Calculated properties

gaseous MoF6⁺, doublet, cation of: molybdenum hexafluoride | ωB97X-D3(BJ) | smallest molybdenum–fluorine internuclear separation (central atom to ligand): 1.744 Å | longest Mo–F distance from the central atom to a ligand: 2.598 Å | smallest F–Mo–F bond angle: 73 deg | maximum F-Mo-F angle: 180 deg
gaseous MoF4(NH2), name: amidotetrafluoromolybdenum | ωB97X-D3(BJ) | smallest molybdenum–fluorine internuclear separation (central atom to ligand): 1.823 Å | longest Mo–F distance from the central atom to a ligand: 1.881 Å | r(Mo-N): 1.859 Å | smallest F–Mo–F bond angle: 90 deg | maximum F-Mo-F angle: 178 deg | smallest angle subtended at molybdenum by its fluorine and nitrogen neighbours: 89 deg
gaseous MoF3Cl2 | PBE0-D3(BJ) | shortest Mo–F bond distance between the central atom and a ligand: 1.799 Å | longest Mo-F bond length, centre to ligand: 1.871 Å | shortest Mo–Cl bond distance between the central atom and a ligand: 2.214 Å | longest Mo-Cl bond length, centre to ligand: 2.281 Å | intrinsic atomic orbital (IAO) charge of the central Mo atom: 1.79 e | q(Mo) of the central atom from Bader analysis: 2.59 e
gaseous MoF3⁺, triplet, cation of: molybdenum trifluoride | ωB97X-D3(BJ) | smallest molybdenum–fluorine internuclear separation (central atom to ligand): 1.762 Å | longest Mo–F distance from the central atom to a ligand: 1.783 Å | smallest F–Mo–F bond angle: 106 deg | maximum F-Mo-F angle: 127 deg
gaseous MoF4(OH) | PBE0-D3(BJ) | shortest Mo–F bond distance between the central atom and a ligand: 1.809 Å | longest Mo-F bond length, centre to ligand: 1.883 Å | Mo-O bond distance, center to ligand: 1.835 Å | intrinsic atomic orbital (IAO) charge of the central Mo atom: 2.08 e | q(Mo) of the central atom from Bader analysis: 2.84 e